DFT results

rhombohedral Co1 Cu1 Gd2 O6 (R$\bar{3}$); r2SCAN+U; density 8.26 g/cm3; energy relative to the most stable decomposition products 45 meV atom⁻¹
Sb2O2ICl (C2/m); r2SCAN meta-GGA; density 4.61 g/cm3; cohesive energy 3.32 eV/atom
orthorhombic Ca1 Nb2 S4 (Pbcm); r2SCAN meta-GGA; density 4.22 g/cm3; energy relative to the most stable decomposition products 20 meV atom⁻¹; cohesive energy 5.48 eV/atom
trigonal K2 Pb1 S2 (P$\bar{3}$m1); r2SCAN+rVV10; density 3.97 g/cm3; cohesive energy 3.16 eV/atom
CdZnGe2O6 (R3); r2SCAN meta-GGA; density 6.56 g/cm3; energy relative to the most stable decomposition products 29 meV atom⁻¹; cohesive energy 4.42 eV/atom
orthorhombic F2 K2 Mo1 O3 (Pna2$_1$); r2SCAN meta-GGA; density 3.51 g/cm3; energy relative to the most stable decomposition products -9 meV atom⁻¹; cohesive energy 4.79 eV/atom
cubic O6 Sb1 Sr2 Y1 (Fm$\bar{3}$m); r2SCAN meta-GGA; density 5.58 g/cm3; energy relative to the most stable decomposition products 48 meV atom⁻¹; cohesive energy 5.63 eV/atom
Hg3SbO2F6 (R-3m); r2SCAN+rVV10; density 7.60 g/cm3; energy relative to the most stable decomposition products 95 meV atom⁻¹; cohesive energy 2.93 eV/atom; Fermi-level density of states 0.10 per eV per atom